Calculated properties

Al$_{2}$NiTi (space group #123) / DFT (LDA) / N(E) within ~0.2 eV of E$_{F}$: 0.495 states/eV per atom / mean Fermi speed: 4.021 10⁵ m/s